non-crystalline InGaZnO4, Ga atom (bonded to 4 O; 3.95 Å from the defect) at an O vacancy (charge 0; the missing O was bonded to 2 In, 1 Ga and 1 Zn; nearest metals Ga at 1.4 Å, In at 2.0 Å, Zn at 2.5 Å, In at 2.7 Å and Zn at 3.2 Å)
functional: LAK on r2SCAN geometries
remark: such values missed their lab check; a learned potential made the glass
⁷¹Ga quadrupole coupling constant (C_Q): 9.8 MHz